DFT results

According to GGA-PBEsol, orthorhombic InGaPSb [Pmm2] (+3% biaxial strain in (100), no Poisson relaxation) has a strain energy of 19.81 meV atom⁻¹ and an average in-plane stress (tensile positive) of 3.756 GPa.
At the vdW-DF3-opt1 level, tetragonal AlB3N4 [P-4m2] (under uniaxial strain of +3% in the [110] direction, other dimensions fixed) shows a strain energy of 10.57 meV atom⁻¹ and an applied uniaxial stress (σ > 0 for tension) of 16.33 GPa.
According to r²SCAN, chalcopyrite CuAlSe2 ((100) biaxial strain, ε = -2%) has a strain energy of 4.981 meV atom⁻¹ and an average in-plane stress (tensile positive) of -1.871 GPa.
At the r2SCAN+D3(BJ) level, orthorhombic InAlPAs [Pmm2] ([001] axis strained uniaxially by -1.5%) shows a strain energy of 1.103 meV atom⁻¹ and an applied uniaxial stress (σ > 0 for tension) of -0.967 GPa.
According to TM, hexagonal NaBC [P6_3/mmc] (+3% biaxial strain in (0001), no Poisson relaxation) has a strain energy of 27.65 meV atom⁻¹ and an average in-plane stress (tensile positive) of 15.13 GPa.
According to r²SCAN, NiAs-type MgTe [P6_3/mmc] (+1.5% biaxial strain in (0001), no Poisson relaxation) has a strain energy of 4.405 meV atom⁻¹ and an average in-plane stress (tensile positive) of 1.729 GPa.
According to PET-MAD-S 1.6 (machine-learned potential), rhombohedral B2AsSb [R3m] ([1-100] axis strained uniaxially by +1.5%) has a strain energy of 2.217 meV atom⁻¹ and an applied uniaxial stress (σ > 0 for tension) of 3.182 GPa.
According to GGA-PBEsol, monoclinic BaSr2Tl3S3Cl3 [Cm] (+2% biaxial strain in (001), no Poisson relaxation) has a strain energy of 4.353 meV atom⁻¹ and an average in-plane stress (tensile positive) of 1.081 GPa.
According to r²SCAN, hexagonal RbScTe2 [P6_3/mmc] ((0001) biaxial strain, ε = -0.8%) has a strain energy of 0.914 meV atom⁻¹ and an average in-plane stress (tensile positive) of -0.541 GPa.
According to r²SCAN, β-PbO2 [P4_2/mnm] ((100) biaxial strain, ε = -1.2%) has a strain energy of 1.781 meV atom⁻¹ and an average in-plane stress (tensile positive) of -1.673 GPa.
At the SevenNet-l3i5 (machine-learned potential) level, triclinic ordered RuAl0.75In2.25 [P1] ((001) biaxial strain, ε = +1.2%) shows a strain energy of 2.112 meV atom⁻¹ and an average in-plane stress (tensile positive) of 1.285 GPa.
According to PET-OMat-S (machine-learned potential), Si3C [P-4m2] (+1.6% biaxial strain in the (001) plane, other dimensions held) has a strain energy of 6.009 meV atom⁻¹ and an average in-plane stress (tensile positive) of 3.883 GPa.
At the r2SCAN+rVV10 level, cubic Mn2CoAl [F-43m] ((110) biaxial strain, ε = -3%) shows a strain energy of 26.48 meV atom⁻¹ and an average in-plane stress (tensile positive) of -11.82 GPa.
At the PET-OMAD-S (machine-learned potential) level, tetragonal Pb3Sn2SeTe4 [I4mm] ([100] axis strained uniaxially by +1.2%) shows a strain energy of 0.459 meV atom⁻¹ and an applied uniaxial stress (σ > 0 for tension) of 0.393 GPa.
At the MEAM (force field) level, B2 TiCo [Pm-3m] (+2% biaxial strain in the (110) plane) shows a strain energy of 10.82 meV atom⁻¹ and an average in-plane stress (tensile positive) of 6.646 GPa.
According to SevenNet-0+D3(BJ) (machine-learned potential), Mg2C [Fm-3m] (-1.5% biaxial strain in the (001) plane) has a strain energy of 6.298 meV atom⁻¹ and an average in-plane stress (tensile positive) of -5.429 GPa.